* Ni(tmeda)Cl2 adsorbed on Ni/Si-terminated NiSi(111) precovered with 5.2 Cl per nm², 1.54 nm² cell, tmeda: tetramethylethylenediamine: RPBE//rev-vdW-DF2 (remark: the same calculation in rev-vdW-DF2 missed its lab check on clean surfaces; the layer rearranges into a higher form than its reference, and a lower one may exist; the search may have missed a lower arrangement of the layer; may be bound too weakly, as this method favours another spin) chemisorption or physisorption energy (negative if bound) 0.91 eV
* clean Nb(110) single-crystal surface, ordered monolayer of the thiol C4H10S (R-SH → RS* + ½ H2, R = butyl), packing density 5.21 molecules/nm², 2 per supercell: r2SCAN+rVV10 on rev-vdW-DF2 geometries (remark: this kind of calculation missed its lab check; such changes were mostly too negative) work function shift ΔΦ on coating -2.48 eV
* Ir(111)-(2×2) with 0.25 ML of O in fcc sites, F atom (bonded to Ta, and to Ir of the surface; one of 2 alike) of intact adsorbed TaF5, adsorbed at an areal density of 0.98/nm²: RPBE ΔSCF on r2SCAN+rVV10 geometries (remark: its lab check passed, but had no case like this; a bond of the surface opens) F 1s binding energy (referenced to the Fermi level, calibrated to one measured line) 683.59 eV
* EtSH adsorbed on bare anatase TiO2(001), coverage 0.78 per nm², intact: HSE06-D3//r2SCAN+rVV10 (remark: not checked against measurements; the real surface's reconstruction is left out; the surface is metastable, as it has a lower form; at best metastable, as a reacted form is lower in r2SCAN+rVV10; a bond of the surface opens) E_slab+ads − E_slab − E_ads,free -1.34 eV
* hexagonal GaN, nearest-neighbor Si(Ga)–Cd(Ga) pair, charge +1, spin 1/2, about C1 symmetry, nucleus: Si with 4 N at 1.74 to 1.80 Å, part of the defect, 3.92 Å from the atom with the most spin: DD-PBE0 on HSE06 geometries local spin population from Voronoi analysis 0.000 electrons
* gas-phase ligand exchange Ni(CH2CHCH2)Cp + SiF4 → NiCpF + SiF3CH2CHCH2: r2SCAN-D4//ωB97X-D3(BJ) (remark: not checked against measurements) enthalpy of the transition state at 298 K relative to the separated reactants for step 1 of 2 on the triplet pathway 123.1 kJ/mol
* h-BN, point defect Cu(i): r2SCAN+rVV10 shortest Cu–B bond length, q = -1 2.14 Å
* the C40 NbSi2(0001) / 7 atomic planes of Ta-terminated rock-salt TaN(111) / C40 NbSi2(0001) junction, listed from the bottom up, matched at 3:7:3 surface cells, strained by up to 0.6%, each crystal's close-packed rows turned from the last one's by 17° then 17°: RPBE (remark: the same calculation in r2SCAN missed its lab check; an idealized interface) adhesion work of the lower NbSi2–TaN interface 4.07 J/m^2
* aqueous conversion of [Cu(C9H6NO)(H2O)4]⁺ (octahedral, doublet, ligand bound by 1 phenolic O and 1 ring N) to [Cu(C9H6NO)(H2O)3]⁺ (square pyramidal, doublet, ligand bound by 1 phenolic O and 1 ring N), balanced by liquid water; ligand, in any protonation state: 8-hydroxyquinolinate: r2SCAN-D4/SMD//B3LYP-D4 with no outer waters (remark: not checked against measurements) standard Gibbs energy difference (products − reactants) at 25 °C -1.5 kJ/mol
* H-decorated C_Si near the (001) Si–HfO2 interface, 3.2 Å deep in Si, interface 1, top HfO2/Si(001) interface: r²SCAN (remark: one site in one model; shallow levels aren't counted; the passivant doesn't stay bonded at the defect; its depth differs with its charge) equilibrium charge state for any Fermi level position in the Si gap 1 e
* V2AlC in P63/mmc, Li migration by the vacancy mechanism, on Al's site, paired with a vacancy of Al: optB86b-vdW on r2SCAN geometries (remark: not checked against measurements) solute–vacancy binding energy (positive = attractive) -0.11 eV
* SH/H-terminated Ge(100)-(2×1) (one of each per dimer, all SH on the same side of the dimer row), C atom (in C2H5Zn; bonded to 3 H and C) of the adsorbed product of the step S-H* + ZnEt2 → S-ZnEt* + C2H6, adsorbed at an areal density of 0.78/nm²: PBEsol ΔSCF on r2SCAN+rVV10 geometries (remark: its lab check passed, but had no case like this; the product may have lower forms) C 1s BE (vs. E_vac of the adsorbate-free surface, one-point calibration to experiment) 289.35 eV